{"formula": "reaction Ti(N(CH3)2)2N* → Ti(N(CH3)2)N* + N(CH3)2* on N/Ti-terminated TiN(100)", "xc": "rev-vdW-DF2", "remark": "this method puts whole depositions too far uphill", "reaction energy at infinite separation of the adsorbed species [eV]": 1.56}
{"formula": "amorphous SiO2 with 4.1 OH per nm², carrying the product of O-H* + Ru(C6H6)(chd) → O-Ru(C6H6)(chd·H)*", "case": "reaction Ru(C6H6)(chd·H)* + H2 → RuH(C6H6)(chd·H)* + H* (with that H on an atom that held the fragment, and then RuC12H16 leaves to the gas), 1.45 nm² cell", "xc": "r²SCAN+rVV10", "remark": "not checked against measurements; one patch of a glass that a learned potential made; the precursor's own reaction is doubtful; the reference surface relaxed to a lower form; the slab has a lower form", "energy change of reaction from isolated reactants to adsorbed products [eV]": -0.10, "overall reaction energy, separated reactants to separated products [eV]": 1.13, "gaseous product desorption energy [eV]": 1.23}